First-principles data

## MgZn2CoF8 [P-1, no. 2]
LDA results
highest spin moment of any atom: 2.603 Bohr magnetons

## ZrIr2In [I4/mmm], Al substituting for In, 1 in 8
HSE06 results
substitution energy E_sub: -1.17 eV

## Ti4AlSiN2 [P-6m2], (11-20) surface, 4.4 Å film
r²SCAN+D3(BJ) results
surface energy γ: 2.65 J/m2

## CaYO4 [Cm], (010) surface, 5.6 Å film
LDA results
work function Φ: 4.97 eV